compound, symmetry, case, functional, remark, result
clean (001) surface of monoclinic HfO2, -, "ordered monolayer of the carboxylic acid C7H5F9O2 (R-COOH → RCOO* + H*, R = 1H,1H,2H,2H-perfluorohexyl, H* on a surface anion), 1.9 × 10¹⁴ molecules/cm², 1 per cell", rev-vdW-DF2, this kind of calculation missed its lab check; such tilts were far too large; includes a rearrangement of the surface, chain tilt with respect to the substrate normal 73 deg
gas-phase silyl group transfer between NbCl5 and SiH2Cl2 producing Nb(SiHCl2)Cl4 and HCl, -, -, ωB97X-D3(BJ), an atom bridges the metal and another atom in the product, interatomic distance R(Nb-Si) of the newly created bond in the first product 2.55 Å; Mayer bond index for the Nb-Si bond formed in the first product 0.91; first product's Hirshfeld charge on niobium 0.60 e
hexagonal La2O3, "P-3m1, #164", "Hf_La defect, total spin moment of 1 μB in the 0 charge state and 0 μB in the -1 charge state, with a metastable structure in the 0 charge state", r2SCAN, "one charge is never the lowest (negative U); such barriers missed their lab check, and real ones can be far lower", "electron capture barrier Eb (classical, CCD, initial charge state q = 0) 0.08 eV"
amorphous-phase Al2SiO5, -, "one Ne atom, static geometry at the minimum-energy site of one simulation cell, centre 2.54 Å from the closest atom of the guest-free glass, closest contact Ne···O = 2.61 Å", r2SCAN+rVV10, a learned potential made the glass, q_Bader(Ne) -0.04 e; max. atomic displ. (host atoms) 0.07 Å; strain energy stored in the glass 0.01 eV
"SiH2(NHtBu)2 adsorbed on GaN(0001), with NH2 on three in four of the top Ga atoms and NH3 on the rest", -, 0.95 intact molecules per nm², r2SCAN+rVV10, the slab has an unscreened polarization field, minimum H···N distance of the N–H···N hydrogen bonds donated by the adsorbate 2.28 Å
alpha-quartz SiO2, -, "Sn_Si–V_Si complex, spin-polarized, total moment 0 μB at charge state -2 and 1 μB at charge state -3", HISS, the same atoms are lower as another defect; a lower electronic state was found; it has rearranged away from the named sites; one charge is never the lowest (negative U); an unsure charge correction; from an extrapolated curve; such values missed their lab check, Franck–Condon relaxation energy in charge state -3 after a vertical transition from charge state -2 4.14 eV
monoclinic ZrO2, "P2_1/c, #14", "Sc_Zr–V_O complex, charge 0, spin 1/2, on the O site with 3 Zr at a mean 2.09 Å, about C1 symmetry, nucleus: Sc with 6 O at 2.06 to 2.22 Å, part of the defect, 4.16 Å from the atom with the most spin", r2SCAN on HSE06 geometries, transition-metal guests' couplings missed their lab check, a_iso(⁴⁵Sc) 40.7 MHz; anisotropic hyperfine constant b of ⁴⁵Sc (A∥ = a + 2b) 7.03 MHz
the reaction MoH2(EtCp)2* → MoH2(cyclo[C(CHCH3)CHCHCHCH])(EtCp)* + H* on Mo(110) precovered with 9.1 H per nm², -, 1.75 nm² cell, optB88-vdW//rev-vdW-DF2, the same calculation in rev-vdW-DF2 missed its lab check on clean surfaces' barriers, "saddle-point energy with respect to the gaseous reactant -3.52 eV; change in transition-state energy from the clean surface, with both energies relative to the gas 0.72 eV"
the reaction OCHCC(O)O* → CHCC(O)O* + O* on Ir(100), -, -, harmonic transition-state theory on r2SCAN+rVV10//rev-vdW-DF2, "the same calculation in rev-vdW-DF2 missed its lab check on barriers; the barrier may be too low, as DFT didn't follow the whole path", "log10(k1/s⁻¹), forward step, T = 200 °C 1.3; log10(k1/s⁻¹), forward step, T = 300 °C 3.4; log10(k1/s⁻¹), forward step, T = 400 °C 4.9; base-10 logarithm of the per-site reverse rate constant in s⁻¹ at 300 °C and unit coverages 5.6"
near-interface N_O in an a-Al2O3/a-InGa3Zn2O8 stack, -, "1.2 Å deep in the a-Al2O3 layer measured from interface 1, bonded to 2 Al and 1 Ga", HSE06, one site in one model; this method missed its lab check, "isotropic hyperfine coupling constant A_iso of the 14N nucleus with the most spin density, charge state +4 17.2 MHz"
amorphous-phase GeO2, -, "reaction Ge-O + CH3OH → Ge-OCH3 + H-O of one molecule with one Ge-O bond, mean of representative bonds, n = 3", rev-vdW-DF2 on r2SCAN+rVV10 geometries, the same calculation in r2SCAN+rVV10 missed its lab check on reaction energies; a learned potential made the glass; at some sites the attacked bond doesn't fully break, reaction energy relative to the gas-phase molecule and the pristine glass (negative = exothermic) 0.45 eV
gaseous Si(vinyl)Cl3, -, name: trichloro(vinyl)silane, binary-encounter-Bethe (BEB) theory on G0W0 levels//ωB97X-D3(BJ), not checked against measurements, total electron-impact ionization cross section at 100 eV 17.0 Å²; total electron-impact ionization cross section at 200 eV 13.1 Å²; total electron-impact ionization cross section at 500 eV 7.48 Å²; total electron-impact ionization cross section at 1000 eV 4.48 Å²
"fluorinated (0001)-oriented alpha-phase Al2O3, fluorine areal density 10.2×10¹⁴ cm⁻²", -, "reaction Al(NH2)* + 2 F* → Al vacancy + AlF2(NH2)(g) at a top Al atom (originally bonded to 3 F and 3 O), for a reconstructed variant of the surface, lateral cell area 1.37 nm²", ωB97M-V//r2SCAN+rVV10, "not checked against measurements; the surface has many rebuilt forms, and lower ones may exist", desorption energy of the volatile etch product 5.48 eV
reaction Rh(MeCp)(chd)* → Rh(cyclo[C(CH2)CHCHCHCH])(chd)* + H* on Rh(111) precovered with 5.7 NH per nm², -, "1.57 nm² cell, chd: 1,3-cyclohexadiene", RPBE//rev-vdW-DF2, "the barrier may be far too high, as the path may not begin at the reactant's lowest pose; the reactant is unbound in this method, so this means little", "intrinsic activation energy of the surface step, from the adsorbed reactant 2.05 eV"
protonolysis reaction MoO2(OH)Br(g) + H2O(g) → MoO2(OH)2(g) + HBr(g), -, -, CCSD(T)//ωB97X-D3(BJ), the same calculation in ωB97M-V missed its lab check on transition metals' reaction enthalpies, ΔH_rxn at 298 K 36.2 kJ mol⁻¹
the reaction SiH2Cl2* → SiHCl2* + H* on Si-terminated Mo3Si(110) precovered with 14.8 F per nm², -, 1.35 nm² cell, harmonic transition-state theory on RPBE//rev-vdW-DF2, the layer has a lower arrangement that the search missed; the surface itself rearranges; counts from the reactant's rearranged layer; may include a further rebuilding of the surface, "log10 of the reactive uptake coefficient at 300 °C, excluding site blocking by the layer -26.4"
amorphous In-Ga oxide (In:Ga = 1:2), -, "O atom (bonded to 1 In and 2 Ga; 3.92 Å from the defect) at an O vacancy (charge +2; the missing O was bonded to 3 Ga; nearest metals Ga at 1.9 Å, Ga at 2.1 Å, Ga at 2.4 Å, Ga at 3.1 Å and In at 3.3 Å)", HSE06 on r2SCAN geometries, such values missed their lab check; a learned potential made the glass, C_Q(¹⁷O) 6.19 MHz
InGaZnO4 with an amorphous structure, -, "O atom (bonded to 1 In and 2 Zn; 3.78 Å from the defect) at an O vacancy holding one H (charge -1; as H on metal; the missing O was bonded to 2 Ga and 1 Zn; nearest metals Ga at 1.5 Å, Ga at 1.5 Å, Zn at 2.0 Å, Zn at 3.8 Å and In at 3.8 Å)", LAK on r2SCAN geometries, "such values missed their lab check; a learned potential made the glass; metals trap two of the electrons, and in HSE06 such forms are almost never as stable as charge +1", C_Q(¹⁷O) 4.65 MHz
the aqueous oxidation of the Si-Sn bond of SiH3-SnH3 (a cluster model of SiGeSn) by H2O2, -, "3 further explicit waters, etchant at 1 mol/L, an alternative to the lowest path found, one-step oxidation", PBE0-D3(BJ)/SMD//B3LYP-D4, this method missed its lab check, ΔG‡ at 25 °C (maximum rise in G from the reactants or any prior minimum) 120.1 kJ mol⁻¹
P-substituted Si dangling bond back-bonded to two C and one N near the interface between nitrided SiO2 and 4H-SiC(11-20), -, "interface 2, 0.7 Å inside the 4H-SiC", HSE06, one site in one model; shallow levels aren't counted, "favoured charge state with the Fermi energy at the 4H-SiC VBM 1 e; q(EF = EC), 4H-SiC 0.00 e"
the reaction Mo(cyclo[CCHCHCHCH])(Cp)* → Mo(Cp)* + cyclo[CCHCHCHCH]* on Si-terminated Mo5Si3(110), -, -, optB88-vdW//rev-vdW-DF2, the same calculation in rev-vdW-DF2 missed its lab check, "intrinsic activation energy of the surface step, from the adsorbed reactant 0.88 eV"
adsorbate-free rutile-type TiO2(110), -, "ordered monolayer of the carboxylic acid C12H25NO2 (R-COOH → RCOO* + H*, R = 11-aminoundecyl, H* on a surface anion), 5.23 × 10¹⁴ molecules/cm², 2 per cell", r2SCAN+rVV10 on rev-vdW-DF2 geometries, "this kind of calculation missed its lab check; sensitive to the slab's thickness; such changes were mostly too negative; not every molecule is bonded to the surface; protons moved, so the layer isn't quite the equation's product", coating-induced vacuum level shift without band bending -2.20 eV
diamond-cubic Ge, "Fd-3m, #227", "C_Ge–V_Ge complex, at the measured lattice, charge -3, spin 1/2, about Cs symmetry, nucleus: C with 3 Ge at 1.99 to 2.00 Å, part of the defect and with the most spin", HSE06, -, isotropic HFCC for ¹³C 97.6 MHz; ¹³C anisotropic hyperfine parameter b (A∥ = a + 2b) 52.8 MHz; Voronoi spin population of the atom 0.614 electrons; spin-up minus spin-down s occupation in the atom's PAW sphere 0.024 electrons; integrated p spin density inside the atomic PAW sphere 0.305 electrons
cubic TiN, "Fm-3m, #225", "Hf_Ti defect, element-rich limits at μi = μi(pure element) or where a vacancy formation energy reaches zero, other compounds neglected", r2SCAN, not checked against measurements, heat of solution of bulk hafnium at the Ti-rich limit -0.50 eV; heat of solution of bulk hafnium at the N-rich limit -2.72 eV